- intermetallic CrRu$_3$ (space group Pmm2, No. 25): LDA mean density of states in a window of roughly ±0.2 eV centred on E$_F$ 1.003 states/eV per atom, average Fermi velocity 3.841 10⁵ m/s
- intermetallic Ir$_2$VAl (space group Fm-3m, No. 225), lattice parameters set to Mn$_2$VAl values: r²SCAN mean density of states in a window of roughly ±0.2 eV centred on E$_F$ 0.843 states/eV per atom, average Fermi velocity 1.548 10⁵ m/s, spin polarisation in the vicinity of the Fermi level 94.47 %, maximum site-projected spin moment 1.571 μ_B
- HfCo$_2$P$_2$ (hafnium cobalt phosphide) (space group P-3m1, No. 164): WC mean density of states in a window of roughly ±0.2 eV centred on E$_F$ 0.794 states/eV per atom
- intermetallic NiCoAl$_4$ (space group P3m1, No. 156): r²SCAN (remark: doubtful) mean density of states in a window of roughly ±0.2 eV centred on E$_F$ 0.436 states/eV per atom
- EuGe2-type barium disilicide: r2SCAN+D3(BJ) mean density of states in a window of roughly ±0.2 eV centred on E$_F$ 0.277 states/eV per atom, average Fermi velocity 5.753 10⁵ m/s
- cubic perovskite VBaO$_3$, +3% uniaxial strain parallel to [111]: PBEsol mean density of states in a window of roughly ±0.2 eV centred on E$_F$ 0.350 states/eV per atom, spin polarisation in the vicinity of the Fermi level 12.37 %, strain energy 10.11 meV/atom, uniaxial normal stress (compression negative) 9.284 GPa
- intermetallic MnFe$_6$Ni (space group Pmm2, No. 25): BEEF-vdW mean density of states in a window of roughly ±0.2 eV centred on E$_F$ 1.033 states/eV per atom, spin polarisation in the vicinity of the Fermi level -5.00 %, maximum site-projected spin moment 2.786 μ_B
- SrTaO$_3$ (strontium tantalum oxide) (space group I4/mcm, No. 140): HSE12s mean density of states in a window of roughly ±0.2 eV centred on E$_F$ 0.203 states/eV per atom
- MgZr$_4$N$_5$ (magnesium zirconium nitride) (space group Immm, No. 71), +1.5% isotropic strain within the (001) plane: r2SCAN+SOC mean density of states in a window of roughly ±0.2 eV centred on E$_F$ 0.248 states/eV per atom, strain energy 8.380 meV/atom, ⟨σ$_∥$⟩ (tension positive) 7.452 GPa
- intermetallic Co$_7$Pt (space group Fmm2, No. 42): LAK mean density of states in a window of roughly ±0.2 eV centred on E$_F$ 0.671 states/eV per atom, spin polarisation in the vicinity of the Fermi level -65.33 %, maximum site-projected spin moment 1.953 μ_B
- intermetallic MnFe (space group P-6m2, No. 187), P-6m2-type order, 56% pairs of dissimilar atoms: HISS mean density of states in a window of roughly ±0.2 eV centred on E$_F$ 0.588 states/eV per atom
- Sn2Cd3Te5 (space group R-3m): PBEsol mean density of states in a window of roughly ±0.2 eV centred on E$_F$ 0.228 states/eV per atom
- intermetallic Ta$_7$Co (space group Pm-3, No. 200), +1.5% isotropic strain within the (001) plane: r2SCAN-L mean density of states in a window of roughly ±0.2 eV centred on E$_F$ 0.979 states/eV per atom
- CuSi$_2$ (copper silicide) (space group Fm-3m, No. 225): HSE06 mean density of states in a window of roughly ±0.2 eV centred on E$_F$ 0.299 states/eV per atom, average Fermi velocity 12.90 10⁵ m/s
- Si$_5$C$_3$ (space group P-4m2, No. 115), lattice parameters set to Ge$_5$C$_3$ values: r²SCAN (remark: doubtful: the k-mesh, or the interpolation on it, may be too coarse) mean density of states in a window of roughly ±0.2 eV centred on E$_F$ 0.235 states/eV per atom
- FeRhPt (space group I4mm), +3.6% shear strain between [001] and [100]: MS-B86bl (remark: not the ground state) mean density of states in a window of roughly ±0.2 eV centred on E$_F$ 1.216 states/eV per atom, average Fermi velocity 3.438 10⁵ m/s, spin polarisation in the vicinity of the Fermi level 13.24 %, maximum site-projected spin moment 3.062 μ_B, strain energy 6.449 meV/atom, σ$_{shear}$ 4.292 GPa
- intermetallic La$_2$PdNiBi$_2$ (space group P-6m2, No. 187), lattice parameters set to La$_2$PdNiSb$_2$ values: HSE06 mean density of states in a window of roughly ±0.2 eV centred on E$_F$ 0.446 states/eV per atom
- NiIr$_2$Se$_4$ (nickel iridium selenide) (space group C2/m, No. 12), uniaxial ε_[001] = -2.4%, ε$_⊥$ = 0: HSE06 mean density of states in a window of roughly ±0.2 eV centred on E$_F$ 0.441 states/eV per atom
- intermetallic PdAuIn$_2$ (space group P-3m1, No. 164): LDA mean density of states in a window of roughly ±0.2 eV centred on E$_F$ 0.400 states/eV per atom, average Fermi velocity 9.542 10⁵ m/s
- Heusler SnCuNi$_2$, +3% uniaxial strain parallel to [110]: r2SCAN+SOC mean density of states in a window of roughly ±0.2 eV centred on E$_F$ 0.546 states/eV per atom, average Fermi velocity 5.997 10⁵ m/s, strain energy 1.970 meV/atom, uniaxial normal stress (compression negative) 0.943 GPa
- intermetallic Ni$_3$CuAl$_2$ (space group P3m1, No. 156), -1.2% isotropic strain within the (11-20) plane: MS-PBEl mean density of states in a window of roughly ±0.2 eV centred on E$_F$ 0.671 states/eV per atom
- AgSe (space group I4/m), +2.4% uniaxial strain along [001], other dimensions held: LDA mean density of states in a window of roughly ±0.2 eV centred on E$_F$ 0.362 states/eV per atom
- intermetallic TiCu$_2$Al (space group P6$_3$/mmc, No. 194), -0.75% isotropic strain within the (0001) plane: PBEsol mean density of states in a window of roughly ±0.2 eV centred on E$_F$ 0.440 states/eV per atom, strain energy 1.825 meV/atom, ⟨σ$_∥$⟩ (tension positive) -2.457 GPa
- LaCoGe2 (space group Cmcm): MS2 mean density of states in a window of roughly ±0.2 eV centred on E$_F$ 0.529 states/eV per atom
- intermetallic Ca$_5$Au$_4$Cd (space group P4/mmm, No. 123): r²SCAN (remark: doubtful) mean density of states in a window of roughly ±0.2 eV centred on E$_F$ 0.632 states/eV per atom
- intermetallic ReIr$_3$ (space group P6$_3$/mmc, No. 194): MS1 (remark: doubtful) mean density of states in a window of roughly ±0.2 eV centred on E$_F$ 0.728 states/eV per atom
- Ti3Pd2PtGe2Si (space group Amm2), +1% uniaxial strain along [001]: LDA mean density of states in a window of roughly ±0.2 eV centred on E$_F$ 0.545 states/eV per atom
- intermetallic V$_7$Fe (space group I4/mmm, No. 139): r²SCAN mean density of states in a window of roughly ±0.2 eV centred on E$_F$ 1.074 states/eV per atom
- intermetallic MgZnPt$_6$ (space group Fm-3m, No. 225), -2.4% biaxial strain parallel to (111), zero out-of-plane strain: rVV10 mean density of states in a window of roughly ±0.2 eV centred on E$_F$ 0.897 states/eV per atom, strain energy 27.05 meV/atom, ⟨σ$_∥$⟩ (tension positive) -12.41 GPa
- intermetallic CoFe (space group Cmme, No. 67), under +3.38% shear between [010] and [100]: PBEsol mean density of states in a window of roughly ±0.2 eV centred on E$_F$ 1.135 states/eV per atom, average Fermi velocity 2.715 10⁵ m/s, spin polarisation in the vicinity of the Fermi level -57.59 %, maximum site-projected spin moment 2.412 μ_B, strain energy 5.480 meV/atom, σ$_{shear}$ 4.706 GPa; vs measured: unstrained CoFe (Pm-3m): ordered moment = 2.8 μB (for Fe, ordered alloy, approximate, neutron diffraction and magnetization)
- PbHg4Se2Te3 (space group C2/m): PBEsol mean density of states in a window of roughly ±0.2 eV centred on E$_F$ 0.406 states/eV per atom
- intermetallic Ta$_7$Cr (space group I4/mmm, No. 139): HSE12s mean density of states in a window of roughly ±0.2 eV centred on E$_F$ 1.070 states/eV per atom